dehydrated amorphous SiO₂ with strained, exposed Si sites and 1.4 free OH/nm², N atom (bonded to 2 C and Zr) of intact adsorbed ZrCp(NMe2)3, adsorbed at an areal density of 0.69/nm² / PBEsol ΔSCF on r2SCAN+rVV10 geometries (remark: its lab check passed, but had no case like this; one small patch, and a learned potential made the glass; the surface is metastable, as it has a lower form; partly dissociated, with a bond stretched by over 18%; at best metastable, as a reacted form is lower) / EB(N 1s) (adsorbate-free surface E_vac = 0, calibrated to one experimental line): 404.61 eV
the aqueous reaction H2O + Si(OH)3(Ge(GeH3)3) → Si(OH)4 + GeH(GeH3)3, undissociated molecules at 1 mol/L in pure water, no explicit solvent / ωB97M-V/SMD//B3LYP-D4 (remark: checked against only a few measurements) / reaction free energy at 25 °C: -101.1 kJ mol⁻¹ / ΔrE (electronic): -77.1 kJ mol⁻¹
HZO (Pc), vacancy-vacancy pair (VO–VO), O sites coordinated by 2 Hf + 1 Zr (mean bond 2.11 Å) and by 2 Hf + 2 Zr (mean bond 2.19 Å), magnetic moment 1 μB for q = -1 and 0 μB for q = -2, q = -1 in its metastable geometry / r²SCAN (remark: one charge is never the lowest (negative U); such values missed their lab check) / lattice relaxation energy in charge state -1, starting from the relaxed structure of charge state -2: 0.69 eV / electron–phonon coupling strength (Huang–Rhys factor) in charge state -1, from the geometry of charge state -2: 25 / effective phonon energy at charge -1, -1/-2 configuration coordinate: 19 meV / lattice relaxation energy in charge state -2, starting from the relaxed structure of charge state -1: 0.64 eV / electron–phonon coupling strength (Huang–Rhys factor) in charge state -2, from the geometry of charge state -1: 23 / effective phonon energy at charge -2, -1/-2 configuration coordinate: 18 meV
TaB2 (P6/mmm), Au migration by the interstitial mechanism / r²SCAN / net Bader charge of the Au atom in the transition state: -0.66 e / transition-state gold magnetic moment: 0 Bohr magnetons / relaxation volume at the saddle point: 32.1 Å³ / minimum Au-B distance at the transition state: 2.34 Å / minimum Au-Ta distance at the transition state: 2.52 Å
bare GaAs(110) surface, reaction NH3 → NH2* + H* (dissociative adsorption), slab model with a 1.35 nm² lateral cell / ωB97M-V//r2SCAN+rVV10 (remark: not checked against measurements) / precursor-state adsorption energy before reaction (negative = bound): -1.33 eV / overall reaction energy, from the separated reactants to the product: 0.19 eV / reaction energy relative to the separated reactants, product at the best site found: -0.21 eV
Al(CH3)2 adsorbed on Al-terminated θ-CuAl2(001) precovered with 2.2 dmap per nm², 1.83 nm² cell, dmap: 1-dimethylamino-2-propoxide / optB88-vdW//rev-vdW-DF2 (remark: the same calculation in rev-vdW-DF2 missed its lab check on clean surfaces; the surface itself rearranges) / formation energy referenced to solid Al and gas-phase CH₄ and H₂: 0.57 eV
F-43m BAs containing 5.7×10²⁰ cm⁻³ of C_As defects (1.56% of As sites), neutral dopants in a periodic supercell, undoped r2SCAN lattice parameters, without SOC / TASK on r2SCAN geometries (remark: the same calculation in HSE06 missed its lab check) / rigid-band optical mass of the undoped host at the same hole density: 0.292 m0 / rigid-band unscreened plasma energy of the pristine host at equal hole density: 1.64 eV
cubic silicon (Fd3̄m), interstitial Hf at the perfect 60° dislocation, Burgers vector 1/2⟨110⟩, line along ⟨110⟩, glide plane (111), core structure: glide set, with a 5/7 ring and its core atoms paired along the line, one defect per 15.4 Å of line / r²SCAN / distance between Hf and its closest neighboring atom at the core, charge +1: 2.60 Å / Löwdin charge on Hf at the dislocation core in charge state +1: 0.51 e / Hirshfeld magnetic moment of Hf at the dislocation core in charge state +1: 0.23 Bohr magnetons / distance of the lowest-energy site from the dislocation core centre, charge state +1: 2.2 Å / excess Voronoi cell volume in the defect-free core at its preferred segregation site (charge state +1): 6.7 %
a single S adatom on monolayer 1T-SnS2 / GGA-PBEsol (remark: the same calculation in r2SCAN+rVV10 missed its lab check on barriers) / minimum activation energy for surface diffusion by hopping: 0.685 eV
T-phase (P4mm) PbTiO₃ (001) layer between two grounded Ag (001) contacts, 16 cation planes from TiO₂ at the bottom to PbO at the top, Ag (fcc) strained to the film's in-plane cell, sharp-interface monodomain model, P directed bottom to top after flipping spontaneously / r2SCAN+rVV10 (remark: the same calculation in HSE06 missed its lab check; the electrode is strained by up to 5.0%; sensitive to the k-mesh; a band edge is near the Fermi level in r2SCAN+rVV10, so carriers may spill into the film) / electron barrier height for polarization directed away from the interface: 1.05 eV / electron barrier Φe at the interface with positive bound polarization charge: 0.16 eV / Φp (P pointing away from the interface): 0.94 eV / hole Schottky barrier height with polarization pointing toward the interface: 1.83 eV
K on W's site in amorphous Ta40W35Si25, mean over sites / PBEsol on r2SCAN geometries (remark: not checked against measurements; a learned potential made the glass; only 2 sites gave a value) / E_sub (vs. bulk K and bulk W): 5.49 eV
single WSe₂ sheet, one impact of a neutral 35 eV Ar atom, impact along the surface normal, target point offset 0.1 Å from the center of the largest top-layer opening, initial lateral distances 1.81 and 1.94 Å to top Se atoms, substrate temperature 0 K, depths referenced to the highest host atom, positive inward / r2SCAN molecular dynamics (remark: one trajectory, not a mean) / projectile kinetic energy at 28.4 fs: 14.53 eV / projectile kinetic energy at 36.9 fs: 10.38 eV / projectile kinetic energy at 83.9 fs: 0.09 eV / projectile kinetic energy at 186 fs: 4.21 eV / projectile kinetic energy at 237.3 fs: 9.24 eV / projectile kinetic energy at 265.1 fs: 10.48 eV
CoCl₂ (101̄4) with one CoCl₂ unit added, reaction Co(DME)* + 2 Cl* → CoCl2(DME)(g) (DME = 1,2-dimethoxyethane) at the added Co atom (originally bonded to 4 Cl), periodic surface cell, 1.49 nm² in area / RPBE//r2SCAN+rVV10 (remark: not checked against measurements; its electronic state is in doubt) / desorption energy (E_des) of the etch product: -0.04 eV
amorphous Ga-Zn mixed oxide with a molar Ga-to-Zn ratio of 2:1, O atom (bonded to 2 Ga and 1 Zn; 3.05 Å from the defect) at an O vacancy holding one H (charge +1; as H on metal; the missing O was bonded to 2 Ga and 2 Zn; nearest metals Zn at 1.9 Å, Ga at 1.9 Å, Zn at 2.4 Å, Ga at 2.4 Å and Zn at 3.4 Å) / r²SCAN (remark: such values missed their lab check; a learned potential made the glass) / ¹⁷O quadrupolar coupling constant C_Q: 5.26 MHz / quadrupolar asymmetry: 0.69
NiSi (Pnma), N-O pair (N off-centre on a vacant Ni site and O off-centre on a vacant Ni site), MnP type structure, 96-site supercell, 4.03 Å apart, on lattice sites 2.69 Å apart, sharing no host neighbours, N beside 3 Si and 1 Ni, O beside 3 Si / r²SCAN (remark: not checked against measurements; may include binding to the vacancies beside the guests; the interaction reaches far, so further shells and periodic images may matter) / binding energy (positive for attraction): -0.136 eV
substitutional Th solute at the (221)[11̄0] Σ9 symmetric tilt grain boundary of fcc Ir, 1 Th per 0.45 nm² of GB, tension ⊥ GB, 0 K, fixed lateral cell, 76-site bicrystal, min. lateral size 5.4 Å, GB–GB distance 13 Å / RPBE (remark: not checked against measurements; the boundary with Th gave way in part first, so it may depend much on the loading steps) / relative change in theoretical tensile strength from the clean GB: -35.3 %